{"formula": "MoNi2Pd", "sg": "Pmmm", "xc": "r2SCAN", "density of states at the Fermi level [per eV per atom]": 0.84}
{"formula": "ZnMo6Te6", "sg": "C2", "xc": "r2SCAN+rVV10", "density of states at the Fermi level [per eV per atom]": 0.062}
{"formula": "Sr₂Pt₂Ga", "sg": "Immm", "xc": "r2SCAN", "density of states at the Fermi level [per eV per atom]": 0.39}
{"formula": "Ba3LaIn4", "sg": "P4/mmm", "xc": "r2SCAN", "density of states at the Fermi level [per eV per atom]": 0.44}
{"formula": "V4SnGeN2", "sg": "P-6m2", "xc": "r2SCAN", "density of states at the Fermi level [per eV per atom]": 0.66}
{"formula": "FeZr₄Se₈", "sg": "C2/m", "xc": "r2SCAN", "density of states at the Fermi level [per eV per atom]": 0.32}
{"formula": "Mg₃Ni₂PtIn₃", "sg": "P6̄2m", "xc": "r2SCAN", "density of states at the Fermi level [per eV per atom]": 0.36}
{"formula": "Ti₄SnTe₈", "sg": "F4̄3m", "xc": "r2SCAN+rVV10", "density of states at the Fermi level [per eV per atom]": 0.44}
{"formula": "Pd₂Ag₉Au", "sg": "P1̄", "xc": "r2SCAN", "density of states at the Fermi level [per eV per atom]": 0.28}
{"formula": "Au6ZnGe", "sg": "I4/mmm", "xc": "r2SCAN", "density of states at the Fermi level [per eV per atom]": 0.29}
{"formula": "La₅Cu₃", "sg": "P4/mmm", "xc": "r2SCAN", "density of states at the Fermi level [per eV per atom]": 0.94}
{"formula": "V₃CrAl", "sg": "C2/m", "xc": "r2SCAN", "density of states at the Fermi level [per eV per atom]": 1.00}
{"formula": "Ba₅Zn₆", "sg": "Cmmm", "xc": "r2SCAN", "density of states at the Fermi level [per eV per atom]": 0.93}
{"formula": "ScPd3Ga2", "sg": "P-3m1", "xc": "r2SCAN", "density of states at the Fermi level [per eV per atom]": 0.40}
{"formula": "Na₃La₂PaSe₆", "sg": "C2/m", "xc": "r2SCAN+rVV10", "density of states at the Fermi level [per eV per atom]": 0.47}
{"formula": "In₂Rh₃O₈", "sg": "C2/m", "xc": "r2SCAN", "density of states at the Fermi level [per eV per atom]": 0.35}
{"formula": "Pd₅Al₆", "sg": "Immm", "xc": "r2SCAN", "density of states at the Fermi level [per eV per atom]": 0.30}
{"formula": "Mg₃Au₄Ge", "sg": "R3̄m", "xc": "r2SCAN", "density of states at the Fermi level [per eV per atom]": 0.29}
{"formula": "YMn₂Si₃", "sg": "Cmcm", "xc": "r2SCAN", "density of states at the Fermi level [per eV per atom]": 0.33}
{"formula": "Li₂Rh₂P", "sg": "P4/mbm", "xc": "r2SCAN", "density of states at the Fermi level [per eV per atom]": 0.27}
{"formula": "La2YAs3", "sg": "P-3m1", "xc": "r2SCAN+rVV10", "density of states at the Fermi level [per eV per atom]": 0.048}
{"formula": "TiCrGaC", "sg": "P3̄m1", "xc": "r2SCAN", "density of states at the Fermi level [per eV per atom]": 0.37}
{"formula": "Ca₅YMg₄", "sg": "Pmmm", "xc": "r2SCAN", "density of states at the Fermi level [per eV per atom]": 0.82}
{"formula": "CaNiAl2", "sg": "Cmcm", "xc": "r2SCAN", "density of states at the Fermi level [per eV per atom]": 0.45}
{"formula": "BaMg₇Ag₅", "sg": "Imm2", "xc": "r2SCAN", "density of states at the Fermi level [per eV per atom]": 0.45}
{"formula": "FePt (iron platinum)", "sg": "Pmma", "xc": "r2SCAN", "density of states at the Fermi level [per eV per atom]": 0.52}
{"formula": "RhPd₂Pt₈", "sg": "C2/m", "xc": "r2SCAN", "density of states at the Fermi level [per eV per atom]": 1.38}
{"formula": "BaSr3Ni2", "sg": "C2/m", "xc": "r2SCAN+rVV10", "density of states at the Fermi level [per eV per atom]": 0.73}
{"formula": "Sr₂AgAs₂", "sg": "C2/m", "xc": "r2SCAN+rVV10", "density of states at the Fermi level [per eV per atom]": 0.015}
{"formula": "TaVB₂", "sg": "Amm2", "xc": "r2SCAN", "density of states at the Fermi level [per eV per atom]": 0.25}
{"formula": "Ni2RuInC", "sg": "P4/mmm", "xc": "r2SCAN", "density of states at the Fermi level [per eV per atom]": 0.47}
{"formula": "Ta₅CrRu₄", "sg": "P4/mmm", "xc": "r2SCAN", "density of states at the Fermi level [per eV per atom]": 0.42}